Simulation summary

Task: estimate the GGA-PBEsol result for Se diffusion in the Σ9 symmetric tilt grain boundary of fcc Ag with (221) boundary plane and [1-10] tilt axis (remark: the same calculation in r2SCAN missed its lab check).
Answer: diffusion barrier of the Se_AgV_Ag pair along [1-10] 0.25 eV, diffusion barrier of the Se_AgV_Ag pair along [11-4] 0.65 eV, selenium interstitial or interstitialcy migration barrier in the [1-10] direction 0.51 eV and selenium interstitial or interstitialcy migration barrier in the [11-4] direction 0.80 eV